Mg₂YSbO₆ [R3̄], in the unit cell of Mg₂BiSbO₆ by DFT-PBEsol -> calculated smallest direct gap 3.562 eV
ordered Sn₀.₇₅Ge₀.₂₅O₂ [P4̄m2], (110) biaxial strain, ε = +1% by DD-PBE0 -> calculated smallest direct gap 4.093 eV
BaYAgTe₃ [Cmcm] by DFT-HSE06 -> calculated smallest direct gap 1.722 eV
CuC₂N₃ [Cmcm], (010) plane strained biaxially by +2%, remaining dimensions unchanged by HISS -> calculated smallest direct gap 4.660 eV
BeCuAgGeS₄ [I4̄] by DFT-HSE06 -> calculated smallest direct gap 1.713 eV, hole mass (harmonic mean over directions) 0.482 m_e
Ag₄Zn₂Si₂Se₃S₅ [P1], +4.5% uniaxial deformation along [100] by GW (G0W0 from r2SCAN) -> calculated smallest direct gap 2.456 eV
Sc2InAl2N5 [R3m] by HISS -> calculated smallest direct gap 3.474 eV
Zn4SSeTe2 [R3m] by DFT (LDA) -> calculated smallest direct gap 0.263 eV
Cd₂Si₂PSbAs₂ [C2], -1% uniaxial deformation along [010] by DFT-HSE06 -> calculated smallest direct gap 1.320 eV, energy relative to the unstrained cell 0.517 meV/atom, uniaxial stress, positive in tension -0.665 GPa
β-TeO₃, (112̄0) biaxial strain, ε = -4.5% by MS-B86bl -> calculated smallest direct gap 1.938 eV
Sb2Te3 [P-3m1] by B3LYP -> calculated smallest direct gap 1.143 eV
ordered In₀.₆Ga₀.₄P [Imm2] by DFT-HSE06 -> calculated smallest direct gap 1.737 eV